{"compound": "amorphous InGaZnO4 with a low mass density of 4.75 g cm⁻³", "system": "O atom (bonded to 1 Ga and 2 Zn at 1.86 to 1.94 Å), defect-free, quenched sample 5", "method": "LAK on r2SCAN geometries", "remark": "such values missed their lab check; a learned potential made the glass", "¹⁷O quadrupole coupling C_Q (eQV_zz/h) [MHz]": 3.09}